gas-phase dissociation BH(iPr)2 → B(iPr)2 + H
functional: ωB97M-V//ωB97X-D3(BJ)
remark: not checked against measurements
bond dissociation energy at 0 K: 4.48 eV

H atom loss from gaseous BH<sub>2</sub>(NiPr<sub>2</sub>) to form BH(NiPr<sub>2</sub>)
functional: PBE0-D3(BJ)//ωB97X-D3(BJ)
remark: not checked against measurements
bond dissociation energy at 0 K: 4.31 eV

the gas-phase dissociation Co(CO)(NO)(py) → Co(CO)(py) + NO, py: pyridine
functional: ωB97M-V//ωB97X-D3(BJ)
remark: not checked against measurements; spin-contaminated
bond dissociation energy at 0 K: 1.59 eV

gas-phase dissociation Ti(OMe)4(SMe2) → Ti(OMe)4 + Me2S
functional: ωB97M-V//ωB97X-D3(BJ)
remark: not checked against measurements
bond dissociation energy at 0 K: 0.31 eV

the gas-phase dissociation BMe2(OPh) → BMe2 + OPh
functional: r²SCAN-D4//ωB97X-D3(BJ)
remark: not checked against measurements
bond dissociation energy at 0 K: 4.71 eV

gas-phase dissociation NbCl5(PMe3) → NbCl4(PMe3) + Cl
functional: ωB97M-V//ωB97X-D3(BJ)
remark: not checked against measurements
bond dissociation energy at 0 K: 2.82 eV

gas-phase dissociation MoCl2(PMe3) → MoCl2 + PMe3
functional: CCSD(T)//ωB97X-D3(BJ)
remark: not checked against measurements
bond dissociation energy at 0 K: 1.80 eV

gas-phase dissociation SbMe2(NiPr2) → SbMe2 + NiPr2
functional: ωB97M-V//ωB97X-D3(BJ)
remark: not checked against measurements
bond dissociation energy at 0 K: 2.19 eV

gas-phase dissociation AsMe2(NEt2) → AsMe2 + NEt2
functional: CCSD(T)//ωB97X-D3(BJ)
remark: not checked against measurements
bond dissociation energy at 0 K: 2.46 eV

gas-phase dissociation TeMe(NEt2) → Te(NEt2) + CH3
functional: r²SCAN-D4//ωB97X-D3(BJ)
remark: not checked against measurements
bond dissociation energy at 0 K: 1.79 eV

gas-phase dissociation Pt(NH2)(acac) → Pt(acac) + NH2, acac: acetylacetonato
functional: r²SCAN-D4//ωB97X-D3(BJ)
remark: not checked against measurements
bond dissociation energy at 0 K: 3.76 eV

the gas-phase dissociation Pt(CO)3(PH3) → Pt(CO)3 + PH3
functional: CCSD(T)//ωB97X-D3(BJ)
remark: not checked against measurements
bond dissociation energy at 0 K: 0.67 eV